r²SCAN+rVV10 run on a-Al2O3 with an OH site density of 7.2 sites/nm², reaction GaCl3 → GaCl2* + Cl*, 1.11 nm² supercell (remark: one patch of a glass that a learned potential made; other bonds change too; the slab has a lower form) finished: transition-state Bader charge of the reacting Al atom = 2.58 e, transition-state Bader charge of the reacting O atom = -1.58 e, transition-state Bader charge of the reacting Ga atom = 1.78 e, transition-state Bader charge of the reacting Cl atom = -0.83 e